Compound  Symmetry  Case  Functional  Remark  Surface energy [J/m²]
La₂CoSi (112̄0) surface  R3m, No. 160  10.1 Å thick film  DFT-LDA  doubtful: it includes the strain energy of another functional's geometry  1.1